complex of one oxygen vacancy and 2 hydrogen atoms near the interface of SiO₂ on the polar surfaces of GaN, 1.4 Å into the amorphous SiO2 from interface 2, the N face, (000-1), of GaN against SiO2
functional: r2SCAN
remark: one site in one model; includes a wider rearrangement of the stack; the passivant doesn't stay bonded at the defect; a nearby site is lower; a lower state of another sort isn't counted; not checked against measurements
binding energy (positive if bound) relative to 2 separate atoms of interstitial H 3.9 Å into the amorphous SiO2 (Fermi level at the VBM of GaN): -3.64 eV